Calculated properties

According to r2SCAN+rVV10, the (3 3 1) intermetallic AuIn₂ surface in Fm3̄m has a work function of 4.30 eV.
At the r2SCAN meta-GGA level, CsInO₂ (cesium indium oxide) in I4̄2d shows a r2SCAN electronic dielectric constant of 3.54.